First-principles data

GGA-PBEsol run on LiLuRh2 in Fm-3m, wavelength: 633, thickness: 10 finished: lowest principal plasma energy = 4.40 eV, reflectance at 633 nm = 59 %, −ε′/ε″ (633 nm) = 0.54, L* = 79, a* value = -2, b* value = 0.00
r²SCAN run on Na₂Sr₂Hg in P4/mmm finished: lowest principal plasma energy = 3.21 eV, flat-surface absorptance averaged over the solar spectrum = 24 %, −ε′/ε″ (633 nm) = 1.94, reflectance at 633 nm = 76 %, T_vis (daylight, 10 nm thick film) = 61 %, ΔR between polarizations at 633 nm = 6 points
r²SCAN run on LiSnSb in F4̄3m finished: lowest principal plasma energy = 2.21 eV, flat-surface absorptance averaged over the solar spectrum = 12 %, −ε′/ε″ (300 nm) = 3.36, reflectance at 300 nm = 79 %, T_vis (daylight, 10 nm thick film) = 22 %
GGA-PBE run on KPd2Si2 in I4/mmm, wavelength: 633, thickness: 10 finished: lowest principal plasma energy = 5.15 eV, reflectance at 633 nm = 49 %, −ε′/ε″ (633 nm) = 0.41, L* = 76, a* value = -3, b* value = 13